Computed values

PET-OMat-S (machine-learned potential) run on MnPd6Zr [P4/mmm, No. 123] finished: polycrystalline shear modulus in the Voigt-Reuss-Hill approximation = 65.10 GPa, Young's modulus E in the Hill approximation = 169.9 GPa, C11 = 201.5 GPa, C12 = 119.6 GPa, C13 = 117.9 GPa, C33 = 194.8 GPa
PET-OMat-S (machine-learned potential) run on CrV2CN2 [I4/mmm] (remark: not the ground state) finished: polycrystalline shear modulus in the Voigt-Reuss-Hill approximation = 136.9 GPa, Young's modulus E in the Hill approximation = 350.3 GPa, C11 = 487.0 GPa, C12 = 246.9 GPa, C13 = 143.6 GPa, C33 = 384.1 GPa